formula, symmetry, case, functional, remark, relative energy (reference: run with ferromagnetic initial moments) [meV per Co atom]
Sc4Co2PdZn intermetallic, No. 166, spins alternating (10-10) planes, vdW-DF2, doubtful: it includes the strain energy of another functional's geometry, -6.92
Co4Si (cobalt silicide), No. 87, no spin, PBEsol+SOC, doubtful: it includes the strain energy of another functional's geometry, -11.44